DFT results

## Ni1 Si31 Ti16 (C2, #5), dilute Ni impurity
r2SCAN results
remark: with the Ni on Ti
solution energy E_sol of the solute: 0.53 eV
dopant solution enthalpy ΔH_sol at the solid solubility limit: 1.63 eV
change in supercell volume induced by a single dopant atom: -5.4 Å^3
solute-vacancy binding energy: 0.71 eV

## Nb1 Ti35 (P6̄m2, #187), dilute Nb impurity
r2SCAN results
solution energy E_sol of the solute: 0.37 eV
dopant solution enthalpy ΔH_sol at the solid solubility limit: 0.37 eV
change in supercell volume induced by a single dopant atom: 1.2 Å^3
solute-vacancy binding energy: 0.11 eV